LAK ΔSCF on r2SCAN geometries run on amorphous mixed oxide of indium, gallium and zinc in the atomic proportions 1:1:4, Ga atom (neighbours O at 1.83, 1.84 and 1.84 Å; H at 1.65 Å; nearest metal Zn at 2.88 Å; 1.65 Å from the defect) at an O vacancy holding one H (charge -1; as H on metal; the missing O was bonded to 1 Ga and 2 Zn; nearest metals Ga at 1.9 Å, Zn at 2.0 Å, Zn at 2.5 Å, Zn at 3.5 Å and Zn at 3.6 Å) (remark: not checked against measurements; a learned potential made the glass; metals trap two of the electrons, and in HSE06 such forms are almost never as stable as charge +1; includes a lasting rearrangement of the glass; without the cell's charged background, about 0.2 eV higher per unit of positive charge) finished: Ga 2p chemical shift in binding energy, referenced to the average of all Ga sites in the defect-free film = 0.13 eV
HSE06-D3(BJ)//r2SCAN+rVV10 run on amorphous Si3N4 with surface densities of 4.3 NH2 and 4.3 NH per nm², reaction N-H* + Ru(EtCp)2 → N-Ru(EtCp)* + EtCpH (Ru(EtCp)2 = bis(ethylcyclopentadienyl)ruthenium) at a full inhibitor layer of methanesulfonic acid (bound by MeSO3H + NH2* → CH3SO3* + NH3; 3.4 per nm²), A = 1.16 nm² per cell (remark: not checked against measurements; a higher saddle may lie on the way; its edge-sharing tetrahedra may be unusually reactive; one patch of a glass that a learned potential made; the slab has a lower form) finished: transition-state energy relative to the separated reactants = 3.73 eV, reaction barrier from the adsorbed state = 4.57 eV, ΔE‡ shift of the TS level by the inhibitor (inhibited − uninhibited, best site on each) = 2.05 eV
transition-state theory on ωB97M-V//r2SCAN+rVV10 run on amorphous Al2O3 with 7.2×10¹⁴ OH/cm², reaction O-H* + Ru(EtCp)2 → O-Ru(EtCp)* + EtCpH (Ru(EtCp)2 = bis(ethylcyclopentadienyl)ruthenium) at a full inhibitor layer of aniline (bound by aniline + OH* → C6H6N* + H2O; 4.5 per nm²), less one molecule per cell,, 1.11 nm² periodic slab, gas held at 10 Pa (remark: not checked against measurements; a surface atom is drawn up, over an unknown barrier; crowded by its periodic images; from a constrained structure, not a true saddle; one patch of a glass that a learned potential made; the final products' energy is unknown; the slab has a lower form; with estimated vibrations) finished: log10(net TOF / s⁻¹) at 150 °C, without competing reactions = -51.6, log10(net TOF / s⁻¹) at 250 °C, without competing reactions = -42.2, log10(net TOF / s⁻¹) at 350 °C, without competing reactions = -35.8
HSE06 ΔSCF run on pseudomorphic Al0.25Ga0.75N on GaN(0001), Ga atom (bonded to 1 H at 1.84 Å and 4 N at 1.98 to 2.04 Å; bonded to the added H; 4.2 Å into the Al0.25Ga0.75N from the interface at the Ga face (0001) of GaN) (the lower in binding energy of 2 such) at interstitial H (charge -1; 4.8 Å into the Al0.25Ga0.75N from the interface at the Ga face (0001) of GaN) in a stack (remark: atoms' shifts narrowly missed their lab check; one small model of the interface; the alloy is an ordered stand-in) finished: defect-induced shift in the Ga 2p binding energy of the same atom = -0.70 eV
RPBE on rescaled r2SCAN geometries run on copper dialuminide in I4/mcm, complex formed by two interstitial oxygen atoms, θ structure, 96-site supercell, solute spacing 4.42 Å, coordination shells sharing no host atom, 4 Al around each O (remark: not checked against measurements) finished: binding energy of the complex (positive if association is favoured) = -0.060 eV
harmonic transition-state theory on rev-vdW-DF2 run on *AlCl2F → *AlClF + *Cl on Al3Ti(110) (Al-terminated) (remark: this method missed its lab check on barriers) finished: log10 k_fwd (s⁻¹) at 200 °C = 9.6, log10 k_fwd (s⁻¹) at 300 °C = 10.2, log10 k_fwd (s⁻¹) at 400 °C = 10.6, log10(k_rev/s⁻¹) at 300 °C, per site at unit coverages = 12.2, log10 of the reactive sticking probability at 300 °C = 0.0
one-shot HSE06 on r2SCAN+rVV10 orbitals and geometries run on free-standing (101) slab of tetragonal (P42/nmc) ZrO2 with 6 cation layers, 3.6 × 3.6 × 5.2 Å cell setting, adsorbate-free, 1 Zr-site Sr dopant(s) and 1 vacant O site(s) per 45 Å² cell, dopants at mid-thickness (remark: not checked against measurements; the doped film is only metastable; the k-mesh can miss a band edge) finished: E_vac − E_VBM at the surface with the higher E_vac = 7.91 eV, ionisation potential referenced to the lower of the two faces' vacuum levels = 7.76 eV, higher-vacuum-level-side electron affinity = 2.34 eV, electron affinity (EA) on the lower-vacuum-level side = 2.19 eV, calculated band gap (counting any surface states) = 5.6 eV
r2SCAN+rVV10 run on free-standing (100) slab of tetragonal (P42/nmc) ZrO2 with 8 cation layers, indices based on a 3.6 × 3.6 × 5.2 Å unit cell, +3% in-plane biaxial strain, no adsorbates (remark: not checked against measurements; the film left that phase as it relaxed, and what it became depends on the search) finished: eff. coordination no., cation layer 1 from the surface, avg. of both faces = 5.3, eff. coordination no., cation layer 2 from the surface, avg. of both faces = 6.2, eff. coordination no., cation layer 3 from the surface, avg. of both faces = 5.9, eff. coordination no., cation layer 4 from the surface, avg. of both faces = 6.0
LAK on r2SCAN geometries run on amorphous InGaZnO4 with a low mass density of 5.53 g cm⁻³, Ga atom (bonded to 4 O; 3.96 Å from the defect) at an O vacancy holding one H (charge -1; as H on metal; the missing O was bonded to 3 In and 1 Zn; nearest metals In at 1.7 Å, Zn at 2.0 Å, In at 2.5 Å, In at 2.7 Å and In at 2.8 Å) (remark: such values missed their lab check; a learned potential made the glass; it may ionize in a larger cell; metals trap two of the electrons, and in HSE06 such forms are almost never as stable as charge +1; the sign means little, as η is near 1) finished: NQCC C_Q for Ga-71 = 18.4 MHz
binary-encounter-Bethe (BEB) theory on Hartree-Fock orbitals with an ωB97M-V threshold run on gaseous ZrCpBr, name: bromo(cyclopentadienyl)zirconium (remark: not checked against measurements; Hartree-Fock's electronic state may differ from DFT's) finished: peak value of the total electron ionisation cross-section Q_ion = 19.8 Å², electron energy at the ionization cross section maximum = 66 eV
CCSD(T)//PBE0-D3(BJ) run on gas-phase reaction SiF2(OH)2 → SiF(OH)2 + F finished: DH_298 (bond dissociation enthalpy) = 688.3 kJ mol⁻¹
r2SCAN+rVV10 run on (111) face of silicon with one hydrogen atom chemisorbed on each outermost atom, loss peak (mostly the Si-H stretch of SiH bonded to three Si) in the infrared difference spectrum (after less before, reacting groups only, field normal to the surface, 20 cm-1 line width) of the step Si-H* + SiMe3(NMe2) → Si-SiMe3* + HNMe2, in-plane cell area of 1.2 nm² (remark: not checked against measurements; this method's intensities are noisy on Si and Ge, and weak ones by twofold or more; the product may have lower forms) finished: equivalent single-line IR intensity of the bleach (peak-height basis, per cell) = 78 km/mol
HSE06 on r2SCAN+rVV10 geometries run on B/F co-substituted rutile TiO2 (1 Ti-site B and 1 O-site F per 8 f.u.), most stable of the configurations tested, unstressed, P1 space group (remark: not checked against measurements) finished: calculated band gap = 3.8 eV
RPBE on rescaled r2SCAN geometries run on elemental tantalum in Im-3m, free-standing [111] nanowire (d = 0.57 nm), periodic cell containing 4 atoms (remark: not checked against measurements; partly reconstructed from the ideal cut) finished: per-atom excess energy E_exc vs. bulk (0 K) = 2.077 eV atom⁻¹, excess energy per unit nominal surface area at 0 K = 2.56 J m⁻²
PBE0-D3(BJ)/SMD//B3LYP-D4 run on aqueous cleavage of the Si-O bond of Si(OSiH3)2(OH)-OSiH3 (a cluster model of SiO2) by water (helped by NH4⁺), 3 added explicit waters, c(etchant) = 1 mol/L, along the associative path (remark: this method missed its lab check; in ωB97M-V/SMD it lies below a neighboring minimum, so is no barrier from that side) finished: Gibbs energy change at 25 °C on going from the separated reactants to transition state 1 (Si-O formation accompanied by 2 H transfers) = 81.3 kJ mol⁻¹, G(TS2) − G(separated reactants) for H transfer at 25 °C = 78.0 kJ mol⁻¹, TS3 free energy vs. free reactants (Si-O bond rupture, 25 °C) = 80.0 kJ mol⁻¹
r²SCAN run on 2H-moly disulfide in P6_3/mmc, P_S–H_i, 2H polytype, at the measured lattice, charge 0, atom: P with 1 H at 1.40 Å, 3 Mo at 2.37 Å and 1 S at 2.96 Å, part of the defect finished: QTAIM atomic charge of P in the ground state = 0.15 e